Crystal  System  Functional  Remark  Quadrupole coupling C_Q of ⁷¹Ga [MHz]
amorphous Ga2O3  Ga atom (bonded to 5 O; 3.71 Å from the defect) at an O vacancy holding one H (charge -1; as H on metal; the missing O was bonded to 3 Ga; nearest metals Ga at 1.7 Å, Ga at 1.7 Å, Ga at 2.0 Å, Ga at 3.3 Å and Ga at 3.3 Å)  LAK on r2SCAN geometries  such values missed their lab check; a learned potential made the glass; metals trap two of the electrons  19.8